FeC₆O₂N₆H₈ in C2/m, No. 12 was studied in r²SCAN+rVV10, where its magnetic ordering temperature in the mean-field approximation equals 6.2 K and its θ_CW equals -4.7 K.

Within r²SCAN, Mg₃La₄ in I4/mmm, No. 139 is found to have an imaginary part of the dielectric constant due to interband transitions at 0.5 eV of 62, an imaginary part of the dielectric constant due to interband transitions at 0.75 eV of 56, an imaginary part of the dielectric constant due to interband transitions at 1 eV of 54, an imaginary part of the dielectric constant due to interband transitions at 1.25 eV of 38, an imaginary part of the dielectric constant due to interband transitions at 1.5 eV of 28 and an imaginary part of the dielectric constant due to interband transitions at 2 eV of 19.